Simulation summary

HSE06 hybrid DFT run on Cu2RhAl3 in Cmmm, no. 65 finished: heat of formation = -0.62 eV per atom
r2SCAN+rVV10 run on TaWSe3S in Pm, no. 6 finished: density of states within about 0.4 eV of the Fermi energy = 0.463 states/eV per atom
r2SCAN-L run on lead dioxide in C2/m, no. 12, +3% uniaxial strain along [010] finished: computed band-gap energy = 0.00 eV; vs experiment: unstrained PbO2 (β, P42/mnm): optical gap = 1.7 eV
DFT-LDA run on Al2Y in I4/mmm, no. 139 finished: mean atomic volume = 20.0 Å³/atom